| formula | symmetry | theory | result |
|---|---|---|---|
| tetragonal WIr2In | P4/mmm | OFR2 | density of states within about 0.2 eV of the Fermi level 0.445 states/eV per atom; mean Fermi velocity 6.886 10⁵ m/s |
| rhombohedral AgSnBi | R-3m | SG4 | density of states within about 0.2 eV of the Fermi level 0.297 states/eV per atom |